First-principles data

We ran RPBE on an ordered alloy with Ge on 1 of 32 Si sites in Si (Fd-3m) (neutral Si31Ge cell of symmetry I-43m) and found that its mean lattice parameter ⟨a⟩ (host-cell basis) is 5.506 Å.